First-principles data

Formula & Case & Method & Remark & Activation barrier for moving 10 Å from the ground-state site [eV] \\
\hline
interstitial tin impurity in amorphous hydrogenated silicon-rich nitride (SiN:H, 13% H) & 0 charge state, average over supercells & r2SCAN+rVV10 on r2SCAN geometries & not checked against measurements; the glass is a bond-switching model; a lower path may be missing & 4.76 \\
an extra Sn atom in amorphous Ta2O5 & charge +2, mean over cells & PBEsol on r2SCAN geometries & not checked against measurements; a learned potential made the glass & 2.44 \\
interstitial Ni in densified vitreous SiO$_2$ & +1 charge state, average over supercells & r2SCAN+rVV10 on r2SCAN geometries & not checked against measurements; the glass is a bond-switching model & 0.76 \\
Rh_i in amorphous TiO$_2$ & +1 charge state, average over supercells & HSE06 on r2SCAN geometries & not checked against measurements; a learned potential made the glass & 2.20 \\
an extra Ir atom in amorphous HfAl2O5 & charge +1, mean over cells & r²SCAN & not checked against measurements; a learned potential made the glass; may be too low, as a lower state was found; a lower path may be missing; an electronic state is unsure & 4.10 \\
Co_i in amorphous Hf$_2$Si$_2$O$_5$N$_2$ & 0 charge state, average over supercells & r2SCAN+rVV10 on r2SCAN geometries & not checked against measurements; a learned potential made the glass & 1.82 \\
Co_i in amorphous TiSi$_2$O$_6$ & +2 charge state, average over supercells & HSE06 on r2SCAN geometries & not checked against measurements; a learned potential made the glass & 1.56 \\
In_i in amorphous La$_2$Si$_2$O$_7$ & +1 charge state, average over supercells & PBEsol on r2SCAN geometries & not checked against measurements; a learned potential made the glass; a lower path may be missing & 2.24 \\
an extra Ag atom in organosilicate glass (SiCOH) with two methyl groups to three Si & charge 0, mean over cells & r2SCAN+rVV10 on r2SCAN geometries & not checked against measurements; the glass is a bond-switching model & 0.30 \\
Mo_i in amorphous Ge$_2$As$_3$Se$_5$ & +1 charge state, average over supercells & HSE06 on r2SCAN geometries & not checked against measurements; a learned potential made the glass; the guest binds to a flaw of the glass in some cells & 2.10 \\
Mo_i in amorphous Y$_2$O$_3$ & 0 charge state, average over supercells & DD-PBE0 on r2SCAN geometries & not checked against measurements; a learned potential made the glass; charge or spin leaves the guest in some cells; a saddle is unconfirmed; may be too low, as a lower state was found; a lower path may be missing & 4.31 \\
Ni_i in amorphous Ta$_3$N$_5$ & +2 charge state, average over supercells & HSE06 on r2SCAN geometries & not checked against measurements; a learned potential made the glass; a lower path may be missing & 2.63 \\